Calculated properties

Crystal & Space group & Case & Theory & Remark & Result \\
\hline
ordered Sn0.875Ge0.125 & Cm & - & DFT (r2SCAN) & - & density of states within about 0.2 eV of the Fermi energy 0.051 states/eV per atom \\
Cd3BiO8 (cadmium bismuth oxide) & R-3m & - & DFT-PBE & - & density 5.178 g/cm³; mean nearest-neighbor separation 2.168 angstrom; length of lattice vector a 6.790 angstrom; unit-cell edge length c 16.25 angstrom; average distance from the Cd site to its 6 nearest neighbors 2.250 angstrom \\
TiNbO4 (titanium niobium oxide) & I-4m2 & -1.6% uniaxial strain along [110] & WC & - & magnetic moment 0.09 μ_B/atom \\
ZrPtS4 (zirconium platinum sulfide) & - & two-dimensional crystal, +1.6% uniaxial strain along a shortest lattice vector & hybrid DFT (HSE06) & - & EA 5.04 eV \\
AgGaSSe & Pc & P1 order with 50% unlike pairs & PET-OMAD-S (machine-learned potential) & - & polycrystalline shear wave velocity 1.831 km/s; Debye temperature Θ_D from the average sound velocity 217.4 K \\
ordered Zr0.4Ti0.6N & R-3m & +3% shear strain between [0001] and [1-100] & DFT (LDA) & - & mean nearest-neighbor separation 2.109 angstrom; shortest Ti–neighbor distance in the first coordination shell 2.086 angstrom; longest Ti bond length in the first coordination shell 2.136 angstrom \\
SrY & Cmmm & - & DFT-PBE & doubtful & density of states within about 0.4 eV of the Fermi energy 1.653 states/eV per atom \\
marcasite iron disulfide & - & +3% biaxial strain in the (001) plane & hybrid DFT (HSE06) & - & calculated bandgap 1.88 eV \\
Sn2S3Se & P3m1 & -0.5% biaxial strain in the (0001) plane & PET-MAD-S 1.6+D3(BJ) (machine-learned potential) & - & average volume per atom 23.6 Å³ per atom \\
tin antimonide (SnSb) & P4/mmm & +0.75% uniaxial strain along [110] & DFT-PBE & without LO-TO splitting & highest-frequency Γ mode without LO–TO splitting 104 cm⁻¹ \\
ZrBeSi (zirconium beryllium silicide) & P63/mmc & -0.75% biaxial strain in the (10-10) plane & DFT (r2SCAN) & - & average volume per atom 14.4 Å³ per atom \\
ordered In0.5Ga0.5As0.5P0.5 & Pmm2 & - & SCAN & - & calculated bandgap 0.33 eV \\